DFT results

r²SCAN-L gives ZrZnAg2 (I-4m2) a volume of 17.8 Å³/atom. PBEsol gives tetragonal Hf4PtCu intermetallic (P4/mmm, No. 123) a density of states within about 0.2 eV of the Fermi level of 0.586 states/eV per atom, a shear modulus (Hill average) of 57.96 GPa, a Young's modulus (Hill average) of 153.5 GPa, an elastic constant C11 of 228.3 GPa, an elastic constant C12 of 90.21 GPa and an elastic constant C13 of 125.8 GPa. r2SCAN gives tetragonal Nb2VZn intermetallic (P4/mmm, No. 123) an energy of formation of -0.03 eV/atom. r²SCAN+rVV10 gives trigonal VSTe (P3m1, No. 156) (remark: without LO-TO splitting) a top optical phonon of 325 cm-1. PBEsol predicts that monoclinic scandium gallium nitride Sc2GaN3 (C2/m, No. 12) has a lowest optical phonon at the zone centre (negative if imaginary) of 75.86 cm⁻¹. HSE06 predicts that trigonal Co5NiPt3 intermetallic (P31m, No. 157) has a volume of 13.5 Å³/atom. PBEsol gives monoclinic Ag2SeS (Cm, No. 8) a volume of 19.7 Å³/atom. r2SCAN gives trigonal tricalcium dibismuthide (P-3m1, No. 164) (remark: doubtful: it relaxed to a cell whose proportions differ from the given one's by over 8%) a volume of 35.9 Å³/atom. LDA gives orthorhombic MgNa2BrClI2 (Immm, No. 71) a volume of 29.3 Å³/atom. AM05 gives rhombohedral Cd5Se2Te3 (R3m, No. 160) a calculated smallest direct gap of 0.306 eV. Experimentally, Mo2N (phase not stated) has a formation enthalpy of -19.5 kcal/mol (298.15 K, combustion calorimetry). rMS-RPBEl gives trigonal dimolybdenum nitride (P-31m, No. 162) an energy of formation of -0.14 eV/atom. Experimentally, unstrained HfSe2 (P-3m1) has a band gap of 1.1 eV. PBE0 gives 1T-HfSe2 (P-3m1) (-1.6% uniaxial strain along [11-20]) a calculated band gap of 1.77 eV.